Computed values

We ran r2SCAN on tetragonal InNb₂Rh₂Sb (space group #122) and found that its formation energy is -0.54 eV per atom. We ran SevenNet-l3i5 (machine-learned potential) on TaNi7 (space group P-6m2) and found that its formation energy is -0.20 eV per atom. We ran r2SCAN on monoclinic Al₂BGaInP₅ (space group #8) and found that its formation energy is -0.43 eV per atom. We ran r2SCAN on orthorhombic Hf₂InSi₂ (space group #71) and found that its formation energy is -0.42 eV per atom. When monoclinic AuCaScSe₃ (space group #11) is calculated with MS1 (remark: doubtful: it includes the strain energy of another functional's geometry), the formation energy is -1.43 eV per atom. We ran revTPSS on tetragonal Al₂STe (space group #123) (remark: doubtful: it includes the strain energy of another functional's geometry) and found that its formation energy is -0.25 eV per atom. When tetragonal CuOY₃ (space group #127) is calculated with MACE-MPA-0 (machine-learned potential), the formation energy is -1.26 eV per atom. We ran HSE06 on orthorhombic CHf₂N (space group #25) (remark: doubtful: it includes the strain energy of another functional's geometry) and found that its formation energy is -1.57 eV per atom.